Computed values

1. Ge (Fd-3m) with Ga on 1.85% of the Ge sites (8.1×10²⁰ cm⁻³), periodic array of neutral dopants, at the undoped r2SCAN lattice, no spin-orbit coupling, conduction band edge taken at L: HSE06 on r2SCAN geometries (remark: not checked against measurements) valence band maximum minus Fermi energy for the pristine crystal with an equal number of holes in the rigid-band picture 0.358 eV, density of states at E$_{F}$ with the host bands unperturbed and E$_{F}$ shifted to give the same hole concentration 3.7e+21 per eV per cm³
2. Ge (Fd-3m) doped with 1.56 at.% substitutional Al (6.8×10²⁰ cm⁻³), periodic neutral impurities, r2SCAN lattice of the undoped host, spin-orbit coupling neglected, conduction band minimum taken at the L point: HSE06 on r2SCAN geometries (remark: not checked against measurements) penetration of the Fermi level into the valence band 0.317 eV, conduction band minimum relative to the Fermi level 1.019 eV